- cubic barium bismuth oxide (BaBiO3) (space group Pm-3m), wavelength: 633, thickness: 10: PBEsol redness (a*) -9, colour coordinate b* -16, chroma √(a*² + b*²) 18, flat-surface solar absorptance 56 %, daylight transmittance at a film thickness of 10 nm 90 %, width of the hyperbolic energy window 0.00 eV
- rhombohedral CaN2Ta (space group R-3m), wavelength: 633, thickness: 10: PBEsol redness (a*) 0.00, colour coordinate b* -2, chroma √(a*² + b*²) 2, flat-surface solar absorptance 50 %, daylight transmittance at a film thickness of 10 nm 53 %, width of the hyperbolic energy window 0.41 eV
- TiNbO4 (space group Cmmm), wavelength: 633, thickness: 10: PBEsol redness (a*) -2, colour coordinate b* -17, chroma √(a*² + b*²) 18, flat-surface solar absorptance 64 %, daylight transmittance at a film thickness of 10 nm 94 %, width of the hyperbolic energy window 0.28 eV
- monoclinic C2Hf3O (space group C2/m): r2SCAN+rVV10 redness (a*) 12, colour coordinate b* 25, smallest eigenvalue of the plasma frequency tensor 4.90 eV, plasma frequency anisotropy ωp,mid/ωp,max along the principal axes 0.99, flat-surface solar absorptance 40 %, daylight transmittance at a film thickness of 10 nm 57 %
- tetragonal Ge2Y3 (space group P4/mbm): r²SCAN redness (a*) 0.00, colour coordinate b* 3, smallest eigenvalue of the plasma frequency tensor 1.79 eV, daylight transmittance at a film thickness of 10 nm 28 %, reflectance (633 nm) 44 %, reflectance difference between polarizations at 633 nm 3 points
- hexagonal Al3C5Zr3 (space group P6_3/mmc), wavelength: 555, thickness: 200: PBEsol redness (a*) -3, colour coordinate b* -6, chroma √(a*² + b*²) 7, flat-surface solar absorptance 59 %, daylight transmittance at a film thickness of 200 nm 0.00 %, width of the hyperbolic energy window 0.60 eV